Simulation summary

1. amorphous In-Zn oxide (In:Zn = 1:2), Zn atom (bonded to 4 O; to 5 O without the defect; 2.49 Å from the defect) at interstitial H (charge +1; as a hydroxyl; nearest metals Zn at 2.3 Å, Zn at 2.5 Å, Zn at 2.5 Å, In at 2.6 Å and Zn at 2.7 Å): DFT-r2SCAN (remark: not checked against measurements; a learned potential made the glass; without the cell's charged background, about 0.2 eV higher per unit of positive charge; with the core hole its sign may differ) initial-state zinc 1s core-electron binding energy minus its mean value in the film without defects -0.21 eV, defect-induced initial-state shift in the Zn 1s binding energy of the same atom 0.09 eV
2. amorphous phase of In-Ga-Zn-O with 1:3:6 cation stoichiometry, Zn atom (bonded to 4 O; 2.14 Å from the defect) at an O vacancy (charge 0; the missing O was bonded to 1 In, 1 Ga and 2 Zn; nearest metals In at 1.6 Å, Ga at 1.9 Å, Zn at 2.1 Å, Zn at 2.1 Å and Zn at 3.5 Å): DFT-r2SCAN (remark: not checked against measurements; a learned potential made the glass; with the core hole its sign may differ) initial-state zinc 1s core-electron binding energy minus its mean value in the film without defects 0.22 eV, defect-induced initial-state shift in the Zn 1s binding energy of the same atom 0.13 eV
3. amorphous phase of In-Ga-Zn-O with 1:1:4 cation stoichiometry, Zn atom (bonded to 3 O and 1 H; to 4 O without the defect; 1.81 Å from the defect) (the higher in shift of 2 such) at an O vacancy holding one H (charge +1; as H on metal; the missing O was bonded to 1 In and 3 Zn; nearest metals Zn at 1.8 Å, Zn at 1.8 Å, Zn at 2.0 Å, In at 2.4 Å and Ga at 3.6 Å): DFT-r2SCAN (remark: not checked against measurements; a learned potential made the glass; without the cell's charged background, about 0.2 eV higher per unit of positive charge; with the core hole its sign may differ) initial-state zinc 1s core-electron binding energy minus its mean value in the film without defects 1.04 eV, defect-induced initial-state shift in the Zn 1s binding energy of the same atom 0.86 eV
4. amorphous Ga-Zn oxide (Ga:Zn = 1:2), Zn atom (neighbours O at 1.92, 1.96 and 2.00 Å; H at 1.65 Å; nearest metal Zn at 2.62 Å; 1.65 Å from the defect) at an O vacancy holding one H (charge +1; as H on metal; the missing O was bonded to 1 Ga and 3 Zn; nearest metals Zn at 1.8 Å, Zn at 1.9 Å, Zn at 2.8 Å, Ga at 3.0 Å and Zn at 3.2 Å): DFT-r2SCAN (remark: not checked against measurements; a learned potential made the glass; includes a lasting rearrangement of the glass; without the cell's charged background, about 0.2 eV higher per unit of positive charge; with the core hole its sign may differ) initial-state zinc 1s core-electron binding energy minus its mean value in the film without defects 0.74 eV, defect-induced initial-state shift in the Zn 1s binding energy of the same atom 0.50 eV
5. amorphous phase of In-Ga-Zn-O with 1:2:1 cation stoichiometry, Zn atom (neighbours O at 2.04, 2.04, 2.04 and 2.39 Å; H at 1.64 Å; nearest metal Ga at 2.92 Å; 1.64 Å from the defect) at an O vacancy holding one H (charge -1; as H on metal; the missing O was bonded to 1 In, 1 Ga and 1 Zn; nearest metals Ga at 1.6 Å, Zn at 1.7 Å, In at 2.5 Å, Zn at 3.2 Å and Ga at 3.2 Å): DFT-r2SCAN (remark: not checked against measurements; a learned potential made the glass; metals trap two of the electrons, and in HSE06 such forms are almost never as stable as charge +1; without the cell's charged background, about 0.2 eV higher per unit of positive charge; with the core hole its sign may differ) initial-state zinc 1s core-electron binding energy minus its mean value in the film without defects 0.58 eV, defect-induced initial-state shift in the Zn 1s binding energy of the same atom -0.14 eV
6. Ga-Zn-O in the amorphous phase (Ga:Zn at. ratio 1:5), Zn atom (bonded to 5 O; 3.45 Å from the defect) at an O vacancy holding two H (charge 0; as two H on metals; the missing O was bonded to 1 Ga and 3 Zn; nearest metals Ga at 1.6 Å, Zn at 2.1 Å, Zn at 2.2 Å, Zn at 3.0 Å and Zn at 3.5 Å): DFT-r2SCAN (remark: not checked against measurements; a learned potential made the glass; includes a lasting rearrangement of the glass; with the core hole its sign may differ) initial-state zinc 1s core-electron binding energy minus its mean value in the film without defects -0.57 eV, defect-induced initial-state shift in the Zn 1s binding energy of the same atom -0.12 eV
7. In-Zn-O in the amorphous phase (In:Zn at. ratio 1:5), Zn atom (bonded to 4 O; 3.89 Å from the defect) at an O vacancy (charge 0; the missing O was bonded to 4 Zn; nearest metals Zn at 1.6 Å, Zn at 1.7 Å, Zn at 1.8 Å, Zn at 2.0 Å and Zn at 3.4 Å): DFT-r2SCAN (remark: not checked against measurements; a learned potential made the glass; with the core hole its sign may differ) initial-state zinc 1s core-electron binding energy minus its mean value in the film without defects -0.01 eV, defect-induced initial-state shift in the Zn 1s binding energy of the same atom 0.08 eV
8. amorphous phase of In-Ga-Zn-O with 2:1:3 cation stoichiometry, Zn atom (bonded to 4 O; 3.77 Å from the defect) at interstitial H (charge -1; as a hydroxyl; nearest metals Zn at 2.5 Å, Ga at 2.7 Å, Zn at 2.7 Å, In at 2.9 Å and In at 2.9 Å): DFT-r2SCAN (remark: not checked against measurements; a learned potential made the glass; it may ionize in a larger cell; metals trap two of the electrons, and in HSE06 such forms are almost never as stable as charge +1; includes a lasting rearrangement of the glass; without the cell's charged background, about 0.2 eV higher per unit of positive charge; with the core hole its sign may differ) initial-state zinc 1s core-electron binding energy minus its mean value in the film without defects 0.10 eV, defect-induced initial-state shift in the Zn 1s binding energy of the same atom -0.01 eV
9. amorphous phase of In-Ga-Zn-O with 2:1:1 cation stoichiometry, Zn atom (bonded to 4 O; 3.38 Å from the defect) at an O vacancy (charge 0; the missing O was bonded to 1 In and 2 Ga; nearest metals In at 1.6 Å, Ga at 1.7 Å, Ga at 2.2 Å, Zn at 3.4 Å and Zn at 3.5 Å): DFT-r2SCAN (remark: not checked against measurements; a learned potential made the glass; with the core hole its sign may differ) initial-state zinc 1s core-electron binding energy minus its mean value in the film without defects 0.36 eV, defect-induced initial-state shift in the Zn 1s binding energy of the same atom 0.19 eV
10. amorphous phase of In-Ga-Zn-O with 1:1:2 cation stoichiometry, Zn atom (bonded to 3 O; to 4 O without the defect; 2.68 Å from the defect) at an O vacancy (charge 0; the missing O was bonded to 1 In, 1 Ga and 2 Zn; nearest metals Ga at 1.6 Å, In at 1.6 Å, Zn at 2.7 Å, Zn at 2.9 Å and Ga at 3.1 Å): DFT-r2SCAN (remark: not checked against measurements; a learned potential made the glass; with the core hole its sign may differ) initial-state zinc 1s core-electron binding energy minus its mean value in the film without defects 0.60 eV, defect-induced initial-state shift in the Zn 1s binding energy of the same atom 0.62 eV
11. amorphous phase of In-Ga-Zn-O with 5:1:6 cation stoichiometry, Zn atom (bonded to 4 O; 3.69 Å from the defect) at an O vacancy (charge 0; the missing O was bonded to 1 In and 3 Zn; nearest metals In at 1.8 Å, Zn at 1.9 Å, Zn at 2.1 Å, Zn at 2.7 Å and Zn at 3.7 Å): DFT-r2SCAN (remark: not checked against measurements; a learned potential made the glass; with the core hole its sign may differ) initial-state zinc 1s core-electron binding energy minus its mean value in the film without defects 0.04 eV, defect-induced initial-state shift in the Zn 1s binding energy of the same atom 0.09 eV
12. Ga-Zn-O in the amorphous phase (Ga:Zn at. ratio 5:1), Zn atom (bonded to 5 O; 2.47 Å from the defect) at an O vacancy (charge 0; the missing O was bonded to 1 Ga and 2 Zn; nearest metals Ga at 1.5 Å, Zn at 1.6 Å, Zn at 2.5 Å, Ga at 3.2 Å and Ga at 3.5 Å): DFT-r2SCAN (remark: not checked against measurements; a learned potential made the glass; with the core hole its sign may differ) initial-state zinc 1s core-electron binding energy minus its mean value in the film without defects 0.49 eV, defect-induced initial-state shift in the Zn 1s binding energy of the same atom 0.50 eV